According to PBE, monoclinic LuYSi2O7 (C2) (+1% uniaxial strain along [001]) has an electron effective mass of 0.48 m_e.
According to PBE, monoclinic Si2GeO6 (C2) (+3% biaxial strain in the (001) plane, other dimensions held) has an electron effective mass of 0.55 m_e.
According to PBEsol, a sheet of In3GaS4 (+1% biaxial strain in its plane) has an electron effective mass of 0.23 m_e.
According to vdW-DF2, monoclinic HfGe2SiO8 (C2/m) has an electron effective mass of 0.35 m_e.
According to PBEsol, a 2D slab of PtHfS2Se2 has an electron effective mass of 0.42 m_e.
According to LDA, orthorhombic HPbOCl (Pnma) (+6.75% shear strain between [001] and [010]) has an electron effective mass of 0.81 m_e.
According to r²SCAN+rVV10, orthorhombic Nb2Pd3S8 (Pbam) (remark: doubtful) has an electron effective mass of 0.74 m_e.
At the WC level, tetragonal SiO2 (I-4m2) (-1.5% biaxial strain in the (100) plane) shows an electron effective mass of 0.97 m_e. Experimentally, SiO2 (amorphous) has an electron mass of 0.5 m_e (film, tunnelling effective mass, thermally grown thin oxide, Fowler-Nordheim tunnelling).